Simulation summary

supported Ru_6 cluster on bare IrO₂(110), lowest form found, unreacted with the surface | PBEsol (remark: the same calculation in r2SCAN+rVV10 missed its lab check; the thin slab distorts) | energy per atom relative to the bulk metal 1.40 eV | binding energy per atom against free atoms (positive if bound) 6.37 eV | energy to split into adsorbed clusters of 4 and 2 atoms 1.97 eV | energy to split into adsorbed clusters of 3 and 3 atoms 3.43 eV